Calculated properties

hexagonal Ge2NbPd3 (#194), on the lattice of NbNi3Ge2 by SOGGA → DOS near EF (about ±0.4 eV) 0.573 states/eV per atom
orthorhombic Ag2CoW (#63) by MACE-MPA-0 (machine-learned potential) → atomic volume 15 A^3/atom
orthorhombic Cu2Ga3NiSc2Zr (#38) by DFT-PBEsol → calculated Eg 0.0 eV
RuH3 (Pm-3m) by WC → atomic volume 5 A^3/atom
trigonal Hf2S4SnTe2 (#156), -0.8% biaxial strain in the (0001) plane by HSE06+D3(BJ) → DOS near EF (about ±0.2 eV) 0.130 states/eV per atom
Nb3Ru (Pm-3n), +1% uniaxial strain along [111] by hybrid DFT (HSE06) → DOS near EF (about ±0.2 eV) 0.555 states/eV per atom, strain energy 0.721 meV atom⁻¹, σ (uniaxial, tension positive) 1.413 GPa
cubic NbPt2 (#227) by DFT (r2SCAN) → elastic Debye temperature θD 357.3 K
Ti4Se6TeS (P1) by HSE06+D3(BJ) → calculated Eg 0.0 eV